Calculated properties

PBEsol against the same structure relaxed again predicts that CO2 (I-42d) (compare: structure) has an E − E_ref (PBEsol, ref: lower-energy structure in the trial report) of 306 meV per atom.
r2SCAN+rVV10 predicts that YNiTiS5 (P1) has a maximum local moment m_max of 0.70 Bohr magnetons and a Fermi-level spin polarization magnitude of 0.00 %.
DFT-r2SCAN predicts that monoclinic ScGaHfO5 (C2/m, no. 12) has a formation energy from the elements of -3.22 eV atom⁻¹.
G0W0 with spin-orbit coupling predicts that monoclinic ScSe2 (C2/m, no. 12) has a calculated energy band gap of 1.33 eV.